DFT results

Crystal & Space group & Case & Method & Density of states within about 0.2 eV of the Fermi level [states/eV per atom] \\
\hline
Ag₈In & I4/mmm, no. 139 & (001) surface, 8.3 Å thin film & r2SCAN+SOC & 0.356 \\